DFT results

* Y5SnTe4 (yttrium tin telluride) in I4/m, neutral tellurium vacancy (VTe), 30-atom supercell, elemental reference states: DFT-HSE06 (remark: doubtful: it includes the strain energy of another functional's geometry) formation energy E_f 3.9 eV
* La5Ag2Zn in I4/mcm, neutral La-on-Ag antisite, 32-atom cell, from the pure elements: DFT-PBEsol formation energy E_f 0.7 eV
* MgPb2SSe2 in P3m1, neutral lead-on-sulfur antisite defect (PbS), 24-atom supercell, elemental reference states: AM05 (remark: doubtful: it includes the strain energy of another functional's geometry) formation energy E_f 3.3 eV
* ScPd7P2 (scandium palladium phosphide) in I4/mmm, neutral phosphorus vacancy (VP), 30-atom supercell, elemental reference states: N12 (remark: doubtful: it includes the strain energy of another functional's geometry) formation energy E_f 2.3 eV
* monoclinic Lu2O3 in C2/m, neutral lutetium interstitial (Lu_i), 30-atom supercell, Lu-rich conditions: DFT-PBEsol formation energy E_f 5.7 eV
* KSrBrI2 in Cmcm, neutral strontium-on-iodine antisite defect (SrI), 30-atom supercell, elemental reference states: DFT-r2SCAN formation energy E_f 5.4 eV
* Ru-Rh compound RuRh2 in I4/mmm, neutral rhodium vacancy (VRh), 27-atom supercell, Ru-rich conditions: MS-B86bl (remark: doubtful: it includes the strain energy of another functional's geometry) formation energy E_f 2.8 eV
* Cd2Zn5S7 in R3m, neutral Zn vacancy (site 1 of 5), 42-atom cell, from the pure elements: DFT-r2SCAN formation energy E_f 4.5 eV
* In4GaAs4Sb in Cm, neutral arsenic vacancy (VAs) (site 2 of 4), 30-atom supercell, elemental reference states: DFT-PBEsol (remark: doubtful) formation energy E_f 2.3 eV
* Sc6C2PSe3 in P-1, neutral scandium interstitial (Sc_i), 36-atom supercell, elemental reference states: SevenNet-l3i5 (machine-learned potential) formation energy E_f 2.9 eV
* Ti-Ru-Rh-Al compound Ti2Ru3RhAl2 in Pmm2, neutral rhodium vacancy (VRh), 32-atom supercell, elemental reference states: DFT-HSE06 (remark: doubtful: it includes the strain energy of another functional's geometry) formation energy E_f 3.5 eV
* Sn2Pt2S5Se3 in Pm, neutral tin vacancy (VSn) (next to 5 S and 1 Se), 24-atom supercell, elemental reference states: PET-MAD-S 1.6+D3(BJ) (machine-learned potential) formation energy E_f 5.4 eV
* LiSr2RuO6 in Fm-3m, neutral Sr vacancy, 40-atom cell, from the pure elements: SevenNet-l3i5 (machine-learned potential) formation energy E_f 7.8 eV
* Ba-Pd-Zn compound Ba4PdZn3 in Pmm2, neutral zinc vacancy (VZn) (site 1 of 3), 32-atom supercell, elemental reference states: PET-OMat-S (machine-learned potential) formation energy E_f 0.5 eV
* NaBaHgSb (sodium barium mercury antimonide) in F-43m, neutral mercury vacancy (VHg), 32-atom supercell, elemental reference states: MACE-MPA-0+D3(BJ) (machine-learned potential) formation energy E_f 0.5 eV
* K2PdF3Cl in Amm2, neutral palladium vacancy (VPd), 28-atom supercell, elemental reference states: DFT-HSE06 (remark: doubtful: it includes the strain energy of another functional's geometry) formation energy E_f 4.4 eV
* Ru-Cu-Co-Al compound RuCuCo2Al4 in I4/mmm, neutral copper-on-ruthenium antisite defect (CuRu), 32-atom supercell, elemental reference states: PET-OMAD-S (machine-learned potential) formation energy E_f 0.9 eV
* CsKMg2Sb2 (cesium potassium magnesium antimonide) in P4mm, neutral antimony vacancy (VSb) (site 2 of 2), 24-atom supercell, elemental reference states: DFT-r2SCAN formation energy E_f 3.7 eV
* Mo2V2S7Se in P3m1, neutral sulfur vacancy (Vac_S) (site 6 of 7), 36-atom supercell, elemental reference states: r2SCAN+rVV10 (remark: doubtful: it includes the strain energy of another functional's geometry) formation energy E_f 3.3 eV
* Li-Zr-Rh-Sn compound LiZrRhSn in F-43m, neutral rhodium vacancy (VRh), 32-atom supercell, elemental reference states: DFT-PBEsol formation energy E_f 3.7 eV
* Ca-Pt-Cu-Al compound Ca2Pt3CuAl4 in P-4m2, neutral aluminum-on-platinum antisite defect (AlPt) (4-fold site), 30-atom supercell, elemental reference states: DFT-PBEsol (remark: doubtful: it relaxed to a cell whose proportions differ from the given one's by over 8%) formation energy E_f 1.7 eV
* Zr2S3 in C2/m, neutral S vacancy (site 2 of 2), 30-atom cell, S-rich: DFT-HSE06 (remark: doubtful: it includes the strain energy of another functional's geometry) formation energy E_f 3.6 eV
* YAlSi (yttrium aluminum silicide) in I41md, neutral silicon-on-aluminum antisite defect (SiAl), 30-atom supercell, elemental reference states: r2SCAN+D3(BJ) (remark: doubtful: it includes the strain energy of another functional's geometry) formation energy E_f 0.5 eV
* Pb5SnS2Te4 in Pm, neutral sulfur-on-tellurium antisite defect (STe) (site 1 of 4), 24-atom supercell, elemental reference states: DFT-r2SCAN formation energy E_f -0.2 eV